DFT results

Na4Li2ZnGa2 in Cm
functional: PET-OMat-S (machine-learned potential)
remark: doubtful: the cell and its end members may not have kept one structure
energy of mixing from Na6ZnGa2 and Li6ZnGa2 in the C2/m structure: 43.24 meV/atom

NaLi5ZnGa2 in Cm
functional: AM05
remark: doubtful: it includes the strain energy of another functional's geometry
energy of mixing from Na6ZnGa2 and Li6ZnGa2 in the C2/m structure: 13.33 meV/atom